DFT results

formula	symmetry	system	theory	volume [Å³/atom]
ScPb2TaO6	P4/mmm	-	r2SCAN	13
Fe3CoMnNi	P4mm	-0.8% biaxial strain in the (001) plane	PET-OMat-S (machine-learned potential)	11